## strontium molybdenum tungsten oxide Sr$_{2}$MoWO$_{8}$ [No. 119]
MS0 results
formation energy: -2.71 eV per atom

## La$_{4}$Ir$_{8}$Si$_{7}$Ge [No. 121]
GGA-PBEsol results
formation energy: -1.03 eV per atom

## intermetallic PdIn$_{2}$ [No. 140]
r²SCAN results
formation energy: -0.44 eV per atom

## CdGePAs [No. 24]
DFT-LDA results
remark: doubtful: it includes the strain energy of another functional's geometry
formation energy: -0.06 eV per atom

## Pd4Pt2Ge3 [Amm2]
r²SCAN+SOC results
formation energy: -0.49 eV per atom

## intermetallic MgHf$_{4}$In$_{5}$ [No. 123]
PET-OMAD-S (machine-learned potential) results
formation energy: -0.19 eV per atom

## intermetallic ZrPtNi$_{4}$ [No. 216]
HSE results
formation energy: -0.45 eV per atom

## Ag$_{2}$SiTe$_{3}$ [No. 44]
r²SCAN results
formation energy: -0.08 eV per atom

## Tl$_{2}$TcFCl$_{5}$ [No. 107]
r²SCAN+SOC results
formation energy: -1.15 eV per atom

## intermetallic NbMoCo$_{5}$Pt [No. 1]
r²SCAN results
remark: doubtful
formation energy: -0.07 eV per atom

## Pb2CdTe3 [Immm]
WC results
remark: doubtful: it includes the strain energy of another functional's geometry
formation energy: -0.31 eV per atom

## SbAs$_{3}$P$_{12}$ [No. 160]
rev-vdW-DF2 results
formation energy: 0.11 eV per atom

## intermetallic Nb$_{2}$Co$_{3}$Ir$_{3}$ [No. 69]
r²SCAN results
formation energy: -0.33 eV per atom

## intermetallic ZrAuCu [No. 187]
MACE-MPA-0 (machine-learned potential) results
formation energy: -0.37 eV per atom

## titanium ruthenium oxide TiRuO$_{3}$ [No. 11]
r²SCAN results
formation energy: -2.07 eV per atom

## Sr$_{3}$Zn$_{3}$CdIn$_{2}$Ga$_{6}$ [No. 5]
GGA-PBEsol results
formation energy: -0.37 eV per atom

## Hf6HgBiPb [P-6]
DFT-LDA results
remark: doubtful: it includes the strain energy of another functional's geometry
formation energy: -0.13 eV per atom

## RbScHgF6 [P312]
HSE results
formation energy: -3.01 eV per atom

## CoFCl [No. 11], ultrathin sheet, 1 ML
r²SCAN+rVV10 results
formation energy: -1.58 eV per atom

## yttrium manganese iron silicide YMnFeSi$_{2}$ [No. 119]
r²SCAN results
remark: doubtful: it includes the strain energy of another functional's geometry
formation energy: -0.60 eV per atom

## Nb3WNi4Ge4 [Pm]
WC results
remark: doubtful: it includes the strain energy of another functional's geometry
formation energy: -0.42 eV per atom

## CaPtAuAl2 [P4/nmm]
HSE results
remark: doubtful: it includes the strain energy of another functional's geometry
formation energy: -0.88 eV per atom

## La$_{2}$OS$_{2}$ [No. 36]
SevenNet-l3i5 (machine-learned potential) results
formation energy: -2.68 eV per atom

## PtSe₃TeV [Pm], 2D slab, 1-layer slab
TM results
remark: doubtful: it includes the strain energy of another functional's geometry
formation energy: -0.46 eV per atom